Computed values

When BaO2(001) with a BaF2(111) overlayer is calculated with r²SCAN+rVV10 with HSE06 band edges, the hole barrier from BaF2 into BaO2 is -3.27 eV and the electron barrier from BaO2 into BaF2 is 1.70 eV.
When Bi2TeO5(100) with a SrTiO3(100) overlayer is calculated with r²SCAN+rVV10 with HSE06 band edges, the hole barrier from SrTiO3 into Bi2TeO5 is -0.405 eV and the electron barrier from Bi2TeO5 into SrTiO3 is -0.157 eV.
We ran r²SCAN+rVV10 with HSE06 band edges on RuSe2(100) with a cubic CdS(100) overlayer and found that its hole barrier from CdS into RuSe2 is -0.798 eV and its electron barrier from RuSe2 into CdS is 0.0855 eV.
We ran r²SCAN+rVV10 with HSE06 band edges on In2Se3(10-10) with an YVO4(100) overlayer and found that its hole barrier from YVO4 into In2Se3 is -2.51 eV and its electron barrier from In2Se3 into YVO4 is 0.0782 eV.